Calculated properties

compound  case  functional  remark  segregation energy from a substitutional site in bulk Rh (negative if bound) [eV]
In at the Σ3 (112)[1-10] symmetric tilt grain boundary in fcc Rh  substituting for Rh 1.4 Å from the boundary plane, one solute atom per 0.71 nm²  r²SCAN  this method missed its lab check  -0.04